1L CuSbP2Se6 (CuInP2S6 prototype), in a form with the mobile ion in the middle plane, moved towards the other metal, on the polar form's lattice; LDA (remark: not checked against measurements); energy measured from the polar state -9.8 meV per 10-atom cell
1L CuAlP2Se6 (CuInP2S6 prototype), without the polar distortion, lattice held at that of the polar form; LDA (remark: not checked against measurements); energy measured from the polar state -21.69 meV per 10-atom cell
a CuInP2S6-type monolayer of CuLaP2S6, in a form with no polar shift, on the polar form's lattice; PBEsol (remark: not checked against measurements); energy measured from the polar state 250.55 meV per 10-atom cell